compound  symmetry  method  result
NdPt3B  P4mm, No. 99  r2SCAN meta-GGA  principal component of the electric field gradient at the boron site -0.72 ×10²¹ V/m²; B quadrupolar asymmetry parameter ηQ 0.00; magnitude of the B quadrupole coupling constant 0.705 MHz; highest zero-field quadrupole resonance frequency of the B nuclei 0.353 MHz
SmIrIn  P-62m, No. 189  r2SCAN meta-GGA  elastic shear modulus 37.5 GPa; elastic modulus (E) 101 GPa; Poisson's ratio ν 0.35; ρ 11.6 g/cm^3; modulus of hydrostatic compression 115 GPa; universal anisotropy index A^U 0.23
GdPt  Pnma, No. 62  r2SCAN meta-GGA  abs(m_spin) on Gd (SOC) 7.04 Bohr magnetons; total spin magnetic moment with spin-orbit coupling 7.20 μB per formula unit
Hf2Zr3Zn  P4/mmm  r2SCAN meta-GGA  volume 21.5 Å³ per atom
Nb2Rh3In2  R-3m, No. 166  r2SCAN meta-GGA  principal component of the electric field gradient at the niobium site 11.4 ×10²¹ V/m²; Nb quadrupolar asymmetry parameter ηQ 0.00; magnitude of the Nb quadrupole coupling constant 87.8 MHz; highest zero-field quadrupole resonance frequency of the Nb nuclei 14.6 MHz; principal component of the electric field gradient at the indium site -4.12 ×10²¹ V/m²; In quadrupolar asymmetry parameter ηQ 0.00
Sr2PdPt4Ge3  P-4m2, No. 115  r2SCAN meta-GGA  electronic density of states at the Fermi level N(EF) 0.51 per eV per atom
Ca3Hf2NbN6  C2/m, No. 12  r2SCAN meta-GGA  electronic density of states at the Fermi level N(EF) 0.17 per eV per atom
Ba2Mg6In  C2/m, No. 12  r2SCAN meta-GGA  (ρλ)_max (worst transport axis) 25.1 ×10⁻¹⁶ Ω m²
BiMnSe2Cl  C2/m  r2SCAN+rVV10  net magnetization 0.00 μB/atom
TlAlSe2  C2/c, No. 15  r2SCAN+rVV10  occupation n_6s per Tl atom 1.9; band center ε_6s − E_VBM of occupied Tl states -4.42 eV; occupation n_6p per Tl atom 0.9; occupation n_3p per Al atom 1.7; occupation n_4p per Se atom 4.6; band center ε_4p − E_VBM of occupied Se states -2.28 eV
TiNi6Zn  P4/mmm, No. 123  r2SCAN meta-GGA  μ_0M_s 0.17 T; Fermi-level spin polarization -77 %
YBiO2Br2  P4mm, No. 99  r2SCAN+rVV10  average Bader volume of Y 13.7 Å^3; average Bader volume of Bi 18.5 Å^3; average Bader volume of O 12.2 Å^3; average Bader volume of Br 32.7 Å^3
Ta2VCr3  R-3m, No. 166  r2SCAN meta-GGA  theoretical band gap 0.00 eV
PdCu2Au  Pmmn, No. 59  r2SCAN meta-GGA  imaginary part of the dielectric constant due to interband transitions at 3 eV 8.9; imaginary part of the dielectric constant due to interband transitions at 5 eV 5.1
ScPt2Au  P4/mmm  r2SCAN meta-GGA  lightness in the CIE L*a*b* color space 85; CIELAB a* -1; b* (CIELAB color) -3; C*ab 3
ordered SrAu3In0.5Ga0.5  C2/m, No. 12  r2SCAN meta-GGA  theoretical band gap 0.00 eV